Calculated properties

| compound | symmetry | case | method | remark | log10 of the solubility in O atoms per host atom (100 °C) | log10 of the solubility in O atoms per host atom (400 °C) | log10 of the solubility in O atoms per host atom (800 °C) |
|---|---|---|---|---|---|---|---|
| Ti2CN | I41/amd | interstitial O, O takes a site of N and pushes that atom out, under 1 bar each of H2O and H2, if no compound forms | DFT-r2SCAN | not checked against measurements; the lowest interstitial has a host atom off its site, which may take a high barrier to reach; in the undisturbed crystal it would dissolve less, bind to vacancies much more strongly and perhaps move faster | -42.6 | -24.3 | -15.7 |
| molybdenum mononitride | Pnma | oxygen in an interstitial position (O(i)), O pushes one N aside and takes its lattice position, H2O/H2 atmosphere at 1 bar of each gas, barring compound formation | PBEsol on rescaled r²SCAN geometries | not checked against measurements; the defect's cell may have distorted, which slightly raises its energy; the lowest interstitial has a host atom off its site, which may take a high barrier to reach; in the undisturbed crystal it would dissolve less, bind to vacancies much more strongly and perhaps move faster | -51.8 | -29.6 | -19.1 |
| molybdenum monophosphide | P-6m2 | oxygen in an interstitial position (O(i)), at 1 bar O2, assuming no compound formation | PBEsol on rescaled r²SCAN geometries | not checked against measurements | -9.6 | -7.6 | -6.6 |